Calculated properties

Ti4TaNbRu6 in Amm2 / PBEsol / mass per unit volume: 10.16 g cm⁻³ / mean NN distance: 2.656 Å / a-axis lattice constant: 3.082 Å / b: 6.153 Å / unit-cell parameter c: 18.46 Å / mean Ta–neighbor distance (8 nearest neighbors): 2.674 Å
ilmenite NaBiO3 in R-3 / PBEsol / mass per unit volume: 6.403 g cm⁻³ / mean NN distance: 2.157 Å / a-axis lattice constant: 5.606 Å / unit-cell parameter c: 16.01 Å / mean Na–neighbor distance (6 nearest neighbors): 2.456 Å; vs lab value: density 6.5 g/cm³ (given as relative density), a = 5.567, c = 15.989 Å (ilmenite, powder neutron diffraction)
AsIn6P4Sb in C2, monoclinic / PBE / mass per unit volume: 4.904 g cm⁻³ / mean NN distance: 2.618 Å / a-axis lattice constant: 6.115 Å / b: 18.29 Å / unit-cell parameter c: 6.114 Å / β angle of the conventional unit cell: 90.01 °
O6PbSnTiZr in Imm2, orthorhombic / PBEsol / mass per unit volume: 6.972 g cm⁻³ / mean NN distance: 2.026 Å / a-axis lattice constant: 5.607 Å / b: 5.662 Å / unit-cell parameter c: 8.417 Å / mean Pb–neighbor distance (8 nearest neighbors): 2.702 Å
KPb in P4/mmm, tetragonal / PBEsol / mass per unit volume: 6.061 g cm⁻³ / mean NN distance: 3.434 Å / mean K–neighbor distance (12 nearest neighbors): 3.646 Å / mean Pb–neighbor distance (12 nearest neighbors): 3.646 Å
Ta3NbO10 in Cm / PBEsol / mass per unit volume: 6.857 g cm⁻³ / mean NN distance: 1.929 Å / a-axis lattice constant: 7.676 Å / b: 7.716 Å / unit-cell parameter c: 6.786 Å / β angle of the conventional unit cell: 106.5 °
NiPdCo4S8 in F-43m / PBEsol / mass per unit volume: 5.400 g cm⁻³ / mean NN distance: 2.198 Å / a-axis lattice constant: 9.316 Å / mean Ni–neighbor distance (4 nearest neighbors): 2.167 Å / mean Pd–neighbor distance (4 nearest neighbors): 2.264 Å
Cs2SnPbI6 in P4/m / PBE / mass per unit volume: 4.507 g cm⁻³ / mean NN distance: 3.351 Å / mean Sn–neighbor distance (6 nearest neighbors): 3.191 Å / mean Pb–neighbor distance (6 nearest neighbors): 3.231 Å